Computed values

GaTaCGe in P3m1, no. 156, +1% (0001) biaxial strain
functional: SevenNet-0 (machine-learned potential)
remark: doubtful: it relaxed to a cell whose proportions differ from the given one's by over 8%
energy relative to the unstrained cell: 1.178 meV/atom
mean in-plane stress, positive in tension: 1.111 GPa